Compound; System; Method; Remark; Result
the aqueous cleavage of the Si-N bond of Si(NHSiH3)(NH2)2-NH2 (a cluster model of silicon nitride) by OH⁻ with N(CH3)4⁺; 3 further explicit waters, etchant at 1 mol/L, its parts already together, associative path; ωB97M-V/C-PCM//B3LYP-D4; "this method missed its lab check; ωB97M-V's Si-N barriers are far below those from measured etch rates"; "largest free energy barrier at 25 °C measured from the reactants or any preceding minimum 76.9 kJ mol⁻¹; log₁₀(k_TST/s⁻¹) per bond (25 °C, [preassociated etchant] = 1 M) -0.7"
monoclinic hafnium oxide; S_O–H_i pair, 3-fold Hf-coordinated O site, mean distance 2.08 Å, total magnetic moment 0 μB for q = +1 and 1 μB for q = 0; DFT-HSE06; "one charge is never the lowest (negative U); the host also self-traps holes; such energies were too low in their lab check"; vertical emission energy for radiative capture of a hole by the defect in charge state 0 4.40 eV